With DFT (PBEsol), we obtain for Sr substituting for Yb in Yb4As3 in I-43d (1 in 16) a substitutional energy of 0.44 eV. Calculations on the point defect Cr_{Ag} in monoclinic AgNCO in P2_1/m (1 out of 8) with HSE06 hybrid DFT (remark: doubtful: it includes the strain energy of another functional's geometry) yield a substitutional energy of -0.56 eV. Calculations on As substituting for S (next to 3 Re) in TaRe3S4Te4 in R3m (1 in 16) with DFT (PBEsol) yield a substitutional energy of 1.17 eV. Calculations on the point defect Te_{Cu} in stannite-type CZGeSe (1 out of 10) with HSE06 hybrid DFT (remark: doubtful: it includes the strain energy of another functional's geometry) yield a substitutional energy of 3.15 eV.